Simulation summary

According to r2SCAN+U+rVV10, VCuO$_4$ in Imma has a shear elastic modulus of 49 GPa and a tensile modulus of 127 GPa.
At the r2SCAN+rVV10 level, PdTeI in P4$_2$/mmc shows a shear elastic modulus of 18 GPa and a tensile modulus of 45 GPa.
According to PBEsol, Bi$_2$ZnBa in I4/mmm has a shear elastic modulus of 21 GPa and a tensile modulus of 53 GPa.
At the r²SCAN level, Al5As3Se3 in Cm shows a shear elastic modulus of 33 GPa and a tensile modulus of 83 GPa.
According to r2SCAN+U, Sr16GeV7O32 in P-1 has a shear elastic modulus of 78 GPa and a tensile modulus of 196 GPa.
According to r²SCAN, Pd$_3$Sr$_2$As$_3$ in Immm has a shear elastic modulus of 37 GPa and a tensile modulus of 97 GPa.
At the r2SCAN+rVV10 level, CaAs$_2$P in P-1 shows a shear elastic modulus of 29 GPa and a tensile modulus of 74 GPa.
According to r²SCAN, Pd$_5$Ti$_3$ in P4/mmm has a shear elastic modulus of 48 GPa and a tensile modulus of 131 GPa.
According to r2SCAN+rVV10, SnGa$_4$Ba$_4$Se$_{12}$ in P-42$_1$c has a shear elastic modulus of 17 GPa and a tensile modulus of 45 GPa.
At the r2SCAN+rVV10 level, ZnLiNaTe$_2$ in P3m1 shows a shear elastic modulus of 17 GPa and a tensile modulus of 42 GPa.
According to r²SCAN, Heusler Ni2MnSn in Fm-3m has a shear elastic modulus of 47 GPa and a tensile modulus of 128 GPa.
At the r2SCAN+rVV10 level, ilmenite-type MgSnO3 in R-3 shows a shear elastic modulus of 86 GPa and a tensile modulus of 220 GPa.
At the r²SCAN level, HfCl in R-3m shows a shear elastic modulus of 13 GPa and a tensile modulus of 35 GPa.
At the r2SCAN+rVV10 level, (NH$_3$OH)$_2$C$_4$O$_4$N$_{10}$·H$_2$O in P-1 shows a shear elastic modulus of 9 GPa and a tensile modulus of 24 GPa.
According to r²SCAN, RhYO$_3$ in Pnma has a shear elastic modulus of 78 GPa and a tensile modulus of 207 GPa.
According to r²SCAN, the Dy-Ni-Ga compound DyNiGa2 in Cmcm has a shear elastic modulus of 55 GPa and a tensile modulus of 141 GPa.
According to r2SCAN+U+rVV10, FeCuO$_3$ in R-3 has a shear elastic modulus of 93 GPa and a tensile modulus of 244 GPa.
At the r²SCAN level, Al$_{13}$Ir$_4$ in C2/m shows a shear elastic modulus of 71 GPa and a tensile modulus of 183 GPa.
According to LDA, Ru$_5$Ta in P-62m has a shear elastic modulus of 170 GPa and a tensile modulus of 436 GPa.
At the r²SCAN level, LiInS2 in Pna21 shows a shear elastic modulus of 18 GPa and a tensile modulus of 46 GPa.
According to r2SCAN+rVV10, ZrFeF$_6$ in R-3 has a shear elastic modulus of 19 GPa and a tensile modulus of 43 GPa.
According to r²SCAN, Ni$_3$CuO$_6$ in R3 has a shear elastic modulus of 82 GPa and a tensile modulus of 220 GPa.
At the r²SCAN level, MoWV$_2$ in F-43m shows a shear elastic modulus of 65 GPa and a tensile modulus of 178 GPa.
At the r²SCAN level, VFe6Ge in P4/mmm shows a shear elastic modulus of 88 GPa and a tensile modulus of 227 GPa.
At the r²SCAN level, Pt$_3$BaSi in P4mm shows a shear elastic modulus of 48 GPa and a tensile modulus of 128 GPa.
According to r²SCAN, Al$_3$Ir$_4$Li in I4/mmm has a shear elastic modulus of 134 GPa and a tensile modulus of 335 GPa.
According to r2SCAN+rVV10, Ca2GdO3 in Immm has a shear elastic modulus of 85 GPa and a tensile modulus of 210 GPa.
According to r²SCAN, Sc$_4$SeS$_2$ in Cmcm has a shear elastic modulus of 38 GPa and a tensile modulus of 100 GPa.
At the r²SCAN level, CrPdSbO$_6$ in P4$_2$nm shows a shear elastic modulus of 79 GPa and a tensile modulus of 213 GPa.
According to r²SCAN, V2RuGe in F-43m has a shear elastic modulus of 95 GPa and a tensile modulus of 248 GPa.
At the r²SCAN level, AlGd$_2$Ge$_6$ in C2/m shows a shear elastic modulus of 45 GPa and a tensile modulus of 114 GPa.
According to r²SCAN, NbBiO$_4$ in P-1 has a shear elastic modulus of 49 GPa and a tensile modulus of 123 GPa.